Compound & Symmetry & Case & Functional & Median phonon mean free path for heat conduction [nm] & Median phonon group velocity (heat-carrying modes) [km s⁻¹] & Median phonon scattering time for heat-carrying modes [ps] \\
\hline
TiMnPtAl intermetallic & F$\bar{4}$3m, cubic & temperature: 300 K & r²SCAN & 90 & 3.1 & 23 \\